1. Sn$_{4}$InPt$_{3}$Sr$_{2}$ (P$\bar{4}$m2, #115), 119Sn nuclear gamma resonance (NGR) spectrum: r2SCAN mean isomer shift against CaSnO3 or SnO2 1.75 mm/s
2. Sn$_{6}$NiCo (C2/m, #12), 119Sn nuclear gamma resonance (NGR) spectrum: r2SCAN mean isomer shift against CaSnO3 or SnO2 2.13 mm/s
3. Sn$_{2}$CuSb$_{3}$ (Cc, #9), 119Sn nuclear gamma resonance (NGR) spectrum: r²SCAN+rVV10 mean isomer shift against CaSnO3 or SnO2 2.10 mm/s
4. lithium uranium tin sulfide LiUSn2S5 (Cmc21, orthorhombic), 119Sn Mössbauer spectrum: r²SCAN+rVV10 mean isomer shift against CaSnO3 or SnO2 3.56 mm/s
5. Sn$_{3}$AgPt$_{4}$Ca$_{2}$ (P$\bar{4}$m2, #115), 119Sn nuclear gamma resonance (NGR) spectrum: r2SCAN mean isomer shift against CaSnO3 or SnO2 1.66 mm/s
6. Sn$_{3}$AlIn$_{2}$Au$_{4}$ (P3m1, #156), 119Sn nuclear gamma resonance (NGR) spectrum: r2SCAN mean isomer shift against CaSnO3 or SnO2 2.38 mm/s
7. HfTiNi2Sn2 (Pm), 119Sn Mössbauer spectrum: r2SCAN mean isomer shift against CaSnO3 or SnO2 1.48 mm/s
8. La5Al2Sn5 (C2/m), 119Sn Mössbauer spectrum: r2SCAN mean isomer shift against CaSnO3 or SnO2 1.96 mm/s
9. Sn$_{4}$In$_{3}$Ba$_{2}$ (Cmce, #64), 119Sn nuclear gamma resonance (NGR) spectrum: r2SCAN mean isomer shift against CaSnO3 or SnO2 2.38 mm/s
10. Sn$_{6}$PoSe$_{5}$ (C2/m, #12), 119Sn nuclear gamma resonance (NGR) spectrum: r²SCAN+rVV10 mean isomer shift against CaSnO3 or SnO2 3.63 mm/s
11. Li5ScSn6 (P2/m), 119Sn Mössbauer spectrum: r2SCAN mean isomer shift against CaSnO3 or SnO2 2.28 mm/s
12. SrMg5Sn3 (Cmcm), 119Sn Mössbauer spectrum: r2SCAN mean isomer shift against CaSnO3 or SnO2 1.86 mm/s
13. SnAlS$_{2}$ (C2/c, #15), 119Sn nuclear gamma resonance (NGR) spectrum: r²SCAN+rVV10 mean isomer shift against CaSnO3 or SnO2 3.14 mm/s
14. Ca2AuZnSn2 (P-6m2), 119Sn Mössbauer spectrum: r2SCAN mean isomer shift against CaSnO3 or SnO2 1.81 mm/s
15. Sn$_{3}$NiSr (I4mm, #107), 119Sn nuclear gamma resonance (NGR) spectrum: r2SCAN mean isomer shift against CaSnO3 or SnO2 2.18 mm/s
16. SnCu$_{3}$ (Cmcm, #63), 119Sn nuclear gamma resonance (NGR) spectrum: r2SCAN mean isomer shift against CaSnO3 or SnO2 1.60 mm/s
17. Sn$_{2}$Ni$_{3}$As$_{2}$ (R$\bar{3}$m, #166), 119Sn nuclear gamma resonance (NGR) spectrum: r2SCAN mean isomer shift against CaSnO3 or SnO2 2.16 mm/s
18. Sn$_{6}$Co$_{6}$Sc (P6/mmm, #191), 119Sn nuclear gamma resonance (NGR) spectrum: r2SCAN mean isomer shift against CaSnO3 or SnO2 1.68 mm/s
19. Sn$_{3}$IrV$_{12}$ (Pmmm, #47), 119Sn nuclear gamma resonance (NGR) spectrum: r2SCAN mean isomer shift against CaSnO3 or SnO2 1.45 mm/s
20. Sn$_{4}$Ir$_{2}$Sr$_{3}$ (C2/m, #12), 119Sn nuclear gamma resonance (NGR) spectrum: r2SCAN mean isomer shift against CaSnO3 or SnO2 1.94 mm/s
21. Nb12RuSn3 (Pmmm), 119Sn Mössbauer spectrum: r2SCAN mean isomer shift against CaSnO3 or SnO2 1.42 mm/s
22. Sn$_{4}$In$_{4}$Mg$_{3}$ (C2/m, #12), 119Sn nuclear gamma resonance (NGR) spectrum: r2SCAN mean isomer shift against CaSnO3 or SnO2 2.41 mm/s
23. Sn$_{4}$In$_{3}$Ag$_{2}$ (C2/m, #12), 119Sn nuclear gamma resonance (NGR) spectrum: r2SCAN mean isomer shift against CaSnO3 or SnO2 2.49 mm/s
24. K2Sn3Br8 (C2/m), 119Sn Mössbauer spectrum: r²SCAN+rVV10 mean isomer shift against CaSnO3 or SnO2 4.23 mm/s
25. Sn$_{4}$Pd$_{3}$La$_{2}$Ge (P$\bar{4}$m2, #115), 119Sn nuclear gamma resonance (NGR) spectrum: r2SCAN mean isomer shift against CaSnO3 or SnO2 1.85 mm/s
26. Sn$_{4}$InAg$_{3}$Sr$_{2}$ (P$\bar{4}$m2, #115), 119Sn nuclear gamma resonance (NGR) spectrum: r2SCAN mean isomer shift against CaSnO3 or SnO2 2.04 mm/s
27. Sn$_{2}$AlLa$_{3}$ (Pnma, #62), 119Sn nuclear gamma resonance (NGR) spectrum: r2SCAN mean isomer shift against CaSnO3 or SnO2 1.85 mm/s
28. Sn$_{4}$Sc$_{3}$Ba$_{2}$ (P2$_{1}$/c, #14), 119Sn nuclear gamma resonance (NGR) spectrum: r2SCAN mean isomer shift against CaSnO3 or SnO2 1.92 mm/s
29. Sn$_{4}$La$_{5}$ (C2/m, #12), 119Sn nuclear gamma resonance (NGR) spectrum: r2SCAN mean isomer shift against CaSnO3 or SnO2 1.95 mm/s
30. Sn$_{4}$Cu$_{4}$Zr$_{3}$ (Immm, #71), 119Sn nuclear gamma resonance (NGR) spectrum: r2SCAN mean isomer shift against CaSnO3 or SnO2 1.56 mm/s
31. RhInSn3 (C2/m), 119Sn Mössbauer spectrum: r2SCAN mean isomer shift against CaSnO3 or SnO2 2.32 mm/s
32. Sn$_{3}$K$_{2}$I$_{8}$ (C2/m, #12), 119Sn nuclear gamma resonance (NGR) spectrum: r²SCAN+rVV10 mean isomer shift against CaSnO3 or SnO2 4.05 mm/s